Calculated properties

With rev-vdW-DF2, we obtain for TaPtBr6 (space group C2/m) an average DOS within approximately ±0.2 eV of the Fermi level of 0.433 states/eV per atom.

Calculations on ZrB (zirconium monoboride) (space group Pnma) with LDA yield an average DOS within approximately ±0.2 eV of the Fermi level of 0.659 states/eV per atom.

Calculations on ZrIrNiSn (space group R3m) (+2.4% uniaxial strain along [11-20], other dimensions held) with vdW-DF-cx yield an average DOS within approximately ±0.2 eV of the Fermi level of 0.743 states/eV per atom and a mean Fermi speed of 3.103 10⁵ m/s.

With r2SCAN, we obtain for Pt5Co3Ti (space group Imm2) an average DOS within approximately ±0.2 eV of the Fermi level of 0.601 states/eV per atom, a DOS spin polarization near EF of -40.84 % and a largest atomic spin magnetic moment of 2.076 μB.

Calculations on Ni2PtFeMn2 (space group P3m1) with WC yield an average DOS within approximately ±0.2 eV of the Fermi level of 0.972 states/eV per atom, a DOS spin polarization near EF of -35.08 % and a largest atomic spin magnetic moment of 3.409 μB.

With HSE06, we obtain for α′-InAg3 (space group Pm-3m) (+2.4% uniaxial strain along [110], other dimensions held) an average DOS within approximately ±0.2 eV of the Fermi level of 0.250 states/eV per atom and a mean Fermi speed of 14.50 10⁵ m/s.

Calculations on FeSc4 (space group I4/m) with r2SCAN yield an average DOS within approximately ±0.2 eV of the Fermi level of 0.856 states/eV per atom.

Calculations on Co2FeNb2 (space group Immm) with PBEsol yield an average DOS within approximately ±0.2 eV of the Fermi level of 1.067 states/eV per atom, a DOS spin polarization near EF of -1.60 % and a largest atomic spin magnetic moment of 1.714 μB.

With r2SCAN, we obtain for Ni2RuCdC (space group P4/mmm) (+1.5% uniaxial strain along [100]) an average DOS within approximately ±0.2 eV of the Fermi level of 0.382 states/eV per atom, a strain-induced change in total energy of 1.985 meV/atom and an axial stress under uniaxial loading (tensile positive) of 3.431 GPa.

With r2SCAN+rVV10, we obtain for GaMg2 (space group C2/m) an average DOS within approximately ±0.2 eV of the Fermi level of 0.321 states/eV per atom.

Calculations on WN (space group P63mc) with SG4 yield an average DOS within approximately ±0.2 eV of the Fermi level of 0.689 states/eV per atom, a mean Fermi speed of 3.945 10⁵ m/s and a relative energy vs. the Pnma polymorph of 192.8 meV/atom.

Calculations on Ti5Ru3 (space group P4/mmm) (+2.4% biaxial strain in the (100) plane, other dimensions held) with TM yield an average DOS within approximately ±0.2 eV of the Fermi level of 0.806 states/eV per atom.